Simulation summary

Calculations on the Co-Ni-Al compound Co4NiAl3 (Cmmm) with SevenNet-0 (machine-learned potential) (remark: doubtful: the cell and its end members may not have kept one structure) yield a formation energy referenced to the Cmmm phases of Co5Al3 and Ni5Al3 of 23.06 meV atom⁻¹.